Relaxed structures from a DFT study of atomic I adsorbed on Si-terminated Mo3Si(110) precovered with 17.7 Mo per nm²

They can include metastable forms and reference structures, such as a clean host or a free molecule. Learned potentials proposed many of the starting structures, and made any amorphous part.

A slab (IMo72Si24), relaxed in rev-vdW-DF2 with the first 32 atoms held:
97
Lattice="11.9807 0 0 -3.9936 11.2955 0 0 0 25" pbc="T T F"
Si 5.99 0 6
Si 9.984 1.412 6
Si 1.997 2.824 6
Si 5.99 4.236 6
Si -1.997 5.648 6
Si 1.997 7.06 6
Si 5.99 8.472 6
Si -1.997 9.884 6
Mo 0.499 0.706 6.865
Mo 3.494 0.706 6.865
Mo -0.499 3.53 6.865
Mo 8.486 3.53 6.865
Mo 4.493 6.354 6.865
Mo 7.488 6.354 6.865
Mo 0.499 9.178 6.865
Mo 3.494 9.178 6.865
Mo 7.987 0.706 7.729
Mo 5.99 2.118 7.729
Mo 3.994 3.53 7.729
Mo 1.997 4.942 7.729
Mo 0 6.354 7.729
Mo -1.997 7.766 7.729
Mo 7.987 9.178 7.729
Mo 5.99 10.589 7.729
Mo 1.498 2.118 8.594
Mo 10.483 2.118 8.594
Mo 6.489 4.942 8.594
Mo 9.485 4.942 8.594
Mo 2.496 7.766 8.594
Mo 5.491 7.766 8.594
Mo -1.498 10.589 8.594
Mo 1.498 10.589 8.594
Si 0.011 0.012 9.434
Si 3.98 1.401 9.434
Si 7.998 2.84 9.425
Si -0.006 4.227 9.431
Si 4.001 5.663 9.435
Si 7.98 7.051 9.431
Si 0.009 8.484 9.432
Si 3.988 9.867 9.434
Mo 6.506 0.729 10.309
Mo 9.465 0.674 10.324
Mo 5.468 3.501 10.324
Mo 2.517 3.565 10.324
Mo 1.475 6.325 10.326
Mo -1.475 6.386 10.325
Mo -2.515 9.147 10.326
Mo 6.515 9.209 10.324
Mo 1.997 0.709 11.195
Mo 0 2.121 11.186
Mo 9.991 3.534 11.176
Mo 7.989 4.95 11.176
Mo 5.993 6.355 11.186
Mo 3.996 7.767 11.195
Mo 1.998 9.176 11.186
Mo -0.002 10.59 11.186
Mo 7.509 2.147 12.018
Mo 4.46 2.078 12.057
Mo 0.476 4.894 12.062
Mo 3.529 4.991 12.06
Mo 8.449 7.728 12.061
Mo -0.464 7.815 12.058
Mo 4.466 10.546 12.057
Mo 7.522 10.638 12.059
Si -1.993 5.654 12.848
Si 10.01 1.428 12.866
Si 1.988 2.818 12.864
Si 5.998 4.265 12.866
Si 2.011 7.071 12.865
Si 5.988 8.462 12.864
Si -1.99 9.901 12.865
Si 1.984 11.276 12.851
Mo 8.523 3.582 13.8
Mo 3.455 0.666 13.926
Mo 0.513 0.775 13.933
Mo -0.542 3.494 13.936
Mo 7.468 6.302 13.935
Mo 4.553 6.39 13.933
Mo 3.469 9.127 13.925
Mo 0.532 9.224 13.925
Mo 7.992 0.713 14.451
Mo 5.995 2.123 14.451
Mo 3.997 3.537 14.481
Mo 2.008 4.95 14.476
Mo -0.01 6.353 14.477
Mo -1.994 7.756 14.477
Mo 7.992 9.192 14.476
Mo 5.995 10.594 14.481
Mo 10.164 2.034 15.412
Mo 1.647 2.304 15.369
Mo 6.519 4.612 15.413
Mo 9.575 5.073 15.369
Mo 2.392 7.567 15.369
Mo 5.617 7.969 15.369
Mo -1.65 10.426 15.369
Mo 1.636 10.785 15.355
I 8.56 3.631 17.496

A slab (IMo72Si24), relaxed in rev-vdW-DF2 with the first 32 atoms held:
97
Lattice="11.9807 0 0 -3.9936 11.2955 0 0 0 25" pbc="T T F"
Si 5.99 0 6
Si 9.984 1.412 6
Si 1.997 2.824 6
Si 5.99 4.236 6
Si -1.997 5.648 6
Si 1.997 7.06 6
Si 5.99 8.472 6
Si -1.997 9.884 6
Mo 0.499 0.706 6.865
Mo 3.494 0.706 6.865
Mo -0.499 3.53 6.865
Mo 8.486 3.53 6.865
Mo 4.493 6.354 6.865
Mo 7.488 6.354 6.865
Mo 0.499 9.178 6.865
Mo 3.494 9.178 6.865
Mo 7.987 0.706 7.729
Mo 5.99 2.118 7.729
Mo 3.994 3.53 7.729
Mo 1.997 4.942 7.729
Mo 0 6.354 7.729
Mo -1.997 7.766 7.729
Mo 7.987 9.178 7.729
Mo 5.99 10.589 7.729
Mo 1.498 2.118 8.594
Mo 10.483 2.118 8.594
Mo 6.489 4.942 8.594
Mo 9.485 4.942 8.594
Mo 2.496 7.766 8.594
Mo 5.491 7.766 8.594
Mo -1.498 10.589 8.594
Mo 1.498 10.589 8.594
Si 0.01 0.015 9.433
Si 3.985 1.401 9.431
Si 7.994 2.837 9.434
Si -0.007 4.222 9.434
Si 4.002 5.658 9.431
Si 7.977 7.045 9.433
Si 0.009 8.483 9.429
Si 3.984 9.872 9.429
Mo 6.509 0.739 10.326
Mo 9.462 0.679 10.321
Mo 5.468 3.5 10.325
Mo 2.519 3.559 10.325
Mo 1.478 6.321 10.326
Mo -1.475 6.381 10.321
Mo -2.519 9.145 10.319
Mo 6.512 9.21 10.32
Mo 1.998 0.707 11.187
Mo 0.002 2.12 11.19
Mo 9.984 3.53 11.186
Mo 7.986 4.94 11.19
Mo 5.989 6.353 11.187
Mo 3.995 7.764 11.18
Mo 1.997 9.178 11.18
Mo -0.002 10.591 11.18
Mo -0.472 7.809 12.046
Mo 4.465 10.546 12.046
Mo 4.46 2.074 12.057
Mo 7.519 2.164 12.06
Mo 0.468 4.896 12.06
Mo 3.527 4.986 12.057
Mo 8.455 7.72 12.053
Mo 7.519 10.635 12.053
Si 9.991 1.425 12.858
Si 1.991 2.812 12.865
Si 5.996 4.248 12.865
Si 9.977 5.635 12.857
Si 2.008 7.071 12.858
Si 5.981 8.46 12.855
Si -1.988 9.896 12.855
Si 1.985 11.284 12.858
Mo 3.48 0.649 13.922
Mo 0.541 0.75 13.918
Mo -0.532 3.483 13.926
Mo 8.519 3.577 13.926
Mo 7.446 6.31 13.918
Mo 4.507 6.41 13.922
Mo 3.46 9.124 13.891
Mo 0.534 9.232 13.891
Mo 7.966 0.69 14.467
Mo 5.988 2.114 14.481
Mo 3.993 3.53 14.476
Mo 1.999 4.947 14.481
Mo 0.02 6.37 14.468
Mo -1.999 7.764 14.462
Mo 7.987 9.178 14.468
Mo 5.993 10.592 14.462
Mo 10.368 1.911 15.36
Mo 1.635 2.286 15.37
Mo 6.352 4.774 15.371
Mo 9.6 5.148 15.36
Mo 2.299 7.657 15.419
Mo 5.624 7.944 15.365
Mo -1.631 10.411 15.365
Mo 1.694 10.698 15.419
I 1.995 9.177 17.739

A slab (IMo72Si24), relaxed in rev-vdW-DF2 with the first 32 atoms held:
97
Lattice="11.9807 0 0 -3.9936 11.2955 0 0 0 25" pbc="T T F"
Si 5.99 0 6
Si 9.984 1.412 6
Si 1.997 2.824 6
Si 5.99 4.236 6
Si -1.997 5.648 6
Si 1.997 7.06 6
Si 5.99 8.472 6
Si -1.997 9.884 6
Mo 0.499 0.706 6.865
Mo 3.494 0.706 6.865
Mo -0.499 3.53 6.865
Mo 8.486 3.53 6.865
Mo 4.493 6.354 6.865
Mo 7.488 6.354 6.865
Mo 0.499 9.178 6.865
Mo 3.494 9.178 6.865
Mo 7.987 0.706 7.729
Mo 5.99 2.118 7.729
Mo 3.994 3.53 7.729
Mo 1.997 4.942 7.729
Mo 0 6.354 7.729
Mo -1.997 7.766 7.729
Mo 7.987 9.178 7.729
Mo 5.99 10.589 7.729
Mo 1.498 2.118 8.594
Mo 10.483 2.118 8.594
Mo 6.489 4.942 8.594
Mo 9.485 4.942 8.594
Mo 2.496 7.766 8.594
Mo 5.491 7.766 8.594
Mo -1.498 10.589 8.594
Mo 1.498 10.589 8.594
Si 0.014 0.01 9.434
Si 3.982 1.4 9.434
Si 7.992 2.84 9.434
Si -0.009 4.224 9.432
Si 4 5.656 9.431
Si 7.979 7.045 9.434
Si 0.006 8.481 9.431
Si 3.982 9.868 9.425
Mo 6.508 0.738 10.324
Mo 9.468 0.682 10.309
Mo 5.465 3.498 10.324
Mo 2.515 3.56 10.326
Mo 1.474 6.321 10.325
Mo -1.475 6.382 10.326
Mo -2.517 9.142 10.324
Mo 6.513 9.206 10.324
Mo 1.996 0.703 11.195
Mo 0.002 2.118 11.186
Mo 9.983 3.531 11.186
Mo 7.985 4.94 11.195
Mo 5.987 6.352 11.186
Mo 3.992 7.758 11.176
Mo 1.989 9.173 11.175
Mo -0.001 10.586 11.186
Mo 4.472 10.56 12.018
Mo 4.458 2.069 12.059
Mo 7.514 2.161 12.057
Mo 0.464 4.891 12.058
Mo 3.531 4.98 12.061
Mo 8.451 7.716 12.06
Mo -0.476 7.813 12.061
Mo 7.52 10.629 12.057
Si 1.992 7.054 12.848
Si 9.997 1.43 12.85
Si 1.99 2.807 12.865
Si 5.992 4.245 12.864
Si 9.97 5.635 12.865
Si 5.983 8.442 12.866
Si -1.989 9.889 12.864
Si 1.971 11.278 12.866
Mo 3.457 9.125 13.8
Mo 3.48 0.636 13.933
Mo 0.538 0.745 13.925
Mo -0.533 3.482 13.924
Mo 8.51 3.58 13.925
Mo 7.427 6.316 13.933
Mo 4.512 6.405 13.935
Mo 0.541 9.213 13.935
Mo 7.982 0.699 14.45
Mo 5.986 10.583 14.45
Mo 5.984 2.113 14.481
Mo 3.988 3.516 14.476
Mo 1.994 4.952 14.477
Mo 0.01 6.355 14.477
Mo -2.008 7.756 14.476
Mo 7.985 9.171 14.481
Mo 10.342 1.922 15.355
Mo 1.649 2.282 15.368
Mo 6.364 4.737 15.369
Mo 9.589 5.139 15.368
Mo 2.405 7.638 15.37
Mo 5.461 8.092 15.413
Mo -1.648 10.403 15.369
Mo 1.816 10.67 15.413
I 3.418 9.084 17.498
